Simulation summary

HSE06 on r2SCAN geometries predicts that an O atom (bonded to 1 In and 2 Zn; 2.97 Å from the defect) at an O vacancy holding one H (charge +1; as H on metal; the missing O was bonded to 1 Ga and 3 Zn; nearest metals Ga at 1.7 Å, Zn at 2.0 Å, Zn at 2.3 Å, Zn at 2.6 Å and Ga at 3.8 Å) in low-density amorphous structure of InGaZnO4 at 4.75 grams per cubic centimetre (remark: such values missed their lab check; a learned potential made the glass) has a ¹⁷O NMR quadrupolar coupling parameter C_Q of 5.80 MHz.